Calculated properties

| formula | space group | method | mean atomic volume [Å3/atom] |
|---|---|---|---|
| Cu5Al3Cr2O10 | C2/m | r²SCAN+U | 10 |
| Y3BiO6 | I41/acd | r²SCAN+rVV10 | 15 |
| Zn7FeScO10 | R3m | r²SCAN+U | 12 |
| Au2HgAs2 | No. 63 | r²SCAN+rVV10 | 24 |